DFT results

gaseous Mg(NEtMe)(OH)⁺ (doublet, cation of: (ethylmethylamido)(hydroxo)magnesium) was studied in ωB97X-D3(BJ), where its internuclear separation R(Mg–N) equals 2.050 Å, its internuclear separation R(Mg–O) equals 1.730 Å and its N–Mg–O valence angle equals 174 °.
Within r²SCAN+rVV10//rev-vdW-DF2, CHCHNH2(a) → CHCHNH(a) + H(a) on NiAl(110)-Al/Ni (remark: not checked against measurements) is found to have a ΔE_rxn (species adsorbed separately) of -0.31 eV.
a free-standing ZrO2 slab (parent phase: monoclinic P21/c, orientation: (001), cation layers: 8) (in-plane lattice relaxed, with areas as cut, bare) was studied in r²SCAN+rVV10 (remark: not checked against measurements), where its surface energy (mean of both faces) equals 1.68 J m⁻², its energy difference E − Em (m: bulk monoclinic P21/c phase) equals 350.9 meV per cation and its magnitude of the vacuum-level offset between the two faces equals 0.00 eV.
Within CCSD(T)//ωB97X-D3(BJ), the electron-attachment-induced fragmentation of vapor-phase RuO(OH)2 into Ru(OH)2⁻ and neutral O (remark: not checked against measurements; some of this molecule's thresholds have a large triples correction; a ground state's spin is unsure) is found to have a thermodynamic threshold (T = 0 K) of 3.07 eV.
Within HSE06 on r²SCAN geometries, an O atom (bonded to 1 In and 2 Ga; 3.32 Å from the defect) at an O vacancy (charge +2; the missing O was bonded to 3 In and 1 Ga; nearest metals In at 2.4 Å, In at 2.6 Å, Ga at 2.7 Å, In at 3.0 Å and Zn at 3.6 Å) in amorphous InGaZnO4 of low density (4.75 g/cm³) (remark: such values missed their lab check; a learned potential made the glass; the structure isn't a minimum in HSE06; includes a lasting rearrangement of the glass) is found to have a ¹⁷O NMR quadrupolar coupling parameter C_Q of 3.74 MHz.
Within r²SCAN on HSE06 geometries, the nitrogen-hydrogen pair (N_i–H_i) in monoclinic hafnium dioxide (charge +1, spin 1/2, about C1 symmetry, nucleus: N with 1 H at 1.05 Å, 1 O at 1.35 Å and 4 Hf at 2.18 to 2.83 Å, part of the defect and with the most spin) (remark: this charge is never the stable one; in a test radical the isotropic part was over 25% off the all-electron value) is found to have an isotropic ¹⁴N hfcc of 49.8 MHz and a nitrogen-14 anisotropic hyperfine parameter (A∥ − a)/2 of 38.4 MHz.
Within harmonic transition-state theory on RPBE//rev-vdW-DF2, AlCl3F(a) → AlCl2F(a) + Cl(a) on IrAl(110)-Al/Ir is found to have a log10 k_fwd (s⁻¹) at 200 °C of 5.5, a log10 k_fwd (s⁻¹) at 300 °C of 6.8, a log10 k_fwd (s⁻¹) at 400 °C of 7.7 and a log₁₀(k_−1/s⁻¹), reverse step, per site with θ = 1 for each reacting adsorbate, T = 300 °C of 3.0.
the elementary step TiCl3* + * → TiCl2* + Cl* on C54-TiSi2(111) with Si termination was studied in r²SCAN+rVV10//rev-vdW-DF2 (remark: the same calculation in rev-vdW-DF2 missed its lab check; the saddle has no imaginary mode on a rigid slab; an earlier saddle may be higher; the saddle is mainly another motion than the bond's breaking), where its reaction barrier measured from the adsorbed reactant equals 0.26 eV.